With r2SCAN-D4//ωB97X-D3(BJ), we obtain for gaseous Rh(OH)3F3 (remark: the doublet is spin-contaminated, so the true gap may be twice this) an energy of the doublet relative to the quartet of -1.7 kJ/mol.
With PW6B95-D3(BJ)//ωB97X-D3(BJ), we obtain for gaseous Ru(CH3O)F4 an energy of the doublet relative to the quartet of 37.2 kJ/mol.
With PW6B95-D3(BJ)//ωB97X-D3(BJ), we obtain for gaseous Co(CH3N(CH3)NH)(acac) (acac: acetylacetonate) (remark: a ground state's spin is unsure) an energy of the doublet relative to the quartet of -1.5 kJ/mol.
With PBE0-D3(BJ)//ωB97X-D3(BJ), we obtain for gaseous Co(Si(OH)3)Cp (remark: a ground state's spin is unsure) an energy of the doublet relative to the quartet of 36.1 kJ/mol.